MgIn2SnAs4 (102) surface [I-42m] / DFT-r2SCAN / r2SCAN molecular adsorption energy of NH3 -1.23 eV
chalcopyrite magnesium silicon arsenide (110) surface / DFT-r2SCAN / r2SCAN molecular adsorption energy of NH3 -1.34 eV